compound & case & method & remark & lower limit of log10 of the uptake rate on TiN(100) over that on Si3N4 at 150 °C & lower limit of log10 of the uptake rate on TiN(100) over that on Si3N4 at 250 °C & upper bound of the log10 uptake-rate ratio of TiN(100) to Si3N4 at 150 °C & upper bound of the log10 uptake-rate ratio of TiN(100) to Si3N4 at 250 °C \\
\hline
bare TiN(100) substrate compared with an amorphous Si3N4 substrate exposing 4.3 NH2 and 4.3 NH sites per nm² & initial uptake of bis(ethylcyclopentadienyl)ruthenium after the inhibitor thiophene (100 Pa; a full layer wherever it stays), P_prec = 10 Pa & transition-state theory on r2SCAN+rVV10 (no better than guessing on published processes) & this method missed its lab check on sticking probabilities; first steps on ideal surfaces, not a film's selectivity; one patch of a glass that a learned potential made; the limits are for a further step that takes 1 s or no time; the slab has a lower form; this approach missed its lab check on selectivity & 16.6 & 13.5 & 21.8 & 17.7 \\